First-principles data

Compound	Case	Theory	Remark	Result
the reaction Al(CH3)2Cl* → Al(CH3)2* + Cl* on Al-terminated θ-CuAl2(001) precovered with 21.9 Cu per nm²	1.46 nm² cell	harmonic transition-state theory on optB88-vdW//rev-vdW-DF2	the same calculation in rev-vdW-DF2 missed its lab check on clean surfaces' barriers; the surface itself rearranges; the layer rearranges into a lower form than its reference; an adsorbed state may be short-lived; the layer has a lower arrangement that the search missed; the barrier may be too high, as the path starts above the reactants' lowest state; counts from the reactant's rearranged layer; the top may be too high, as its layer is in a higher form than the reactant's; the layer is metastable	log10 of the reverse rate coefficient in s⁻¹ per surface site at 300 °C, for unit coverages of the reacting species 3.0
bare wurtzite ZnO(10-10)	surface O atom (bonded to 3 Zn, and to Hf of the adsorbate; 1.0 Å below the adsorbate-free surface's top heavy atom; one of 2 alike) beside the adsorbed product of the step HfCl3* → HfCl2* + Cl* (earlier: HfCl4 dissociates at its bond to Cl), coverage 0.75 per nm²	r2SCAN+rVV10	the product may have lower forms	minimum bond distance r_min(O–Zn) 1.98 angstrom; largest bonded O–Zn distance 2.09 angstrom; interatomic distance of the O-Hf bond (substrate to adsorbate) 2.02 angstrom